Computed values

SbGaSe2Te (R3m) / PBE+D3(BJ) / a-axis length 3.934 Å / cell parameter along the c axis 28.12 Å / crystal density 6.306 g/cm^3 / mean nearest-neighbour (NN) spacing 2.762 Å / average interlayer spacing 9.375 Å
MoS2Se2Ta (P3m1), -1.5% biaxial strain in the (0001) plane / PBE+D3(BJ) / a-axis length 3.241 Å / cell parameter along the c axis 12.41 Å
CN3Zr6 (R3), substitutional O impurity at the N site (ON) (site 3 of 3), 1 in every 12 substituted / PBE / a-axis length 5.681 Å / cell parameter along the c axis 15.83 Å / average bond length at the dopant site (6 nearest neighbors) 2.330 Å / change in cell volume per atom -0.012 %
ordered Sn0.25Si0.75O2 (Cmmm), substitutional N impurity at the O site (NO) (next to 2 Si and 1 Sn), 3.12% N doping / LDA / a-axis length 5.994 Å / lattice parameter b 6.177 Å / cell parameter along the c axis 5.641 Å / average bond length at the dopant site (3 nearest neighbors) 1.851 Å / change in cell volume per atom 0.467 %